Crystal; Space group; Case; Functional; Result
SrAs2O6; P-31m; on the lattice of HgAs2O6; HSE06@PBE; calculated VBM–CBM gap 5.47 eV
MgPtZnIn; F4̄3m, No. 216; -; DFT (r2SCAN); formation energy per atom -0.39 eV per atom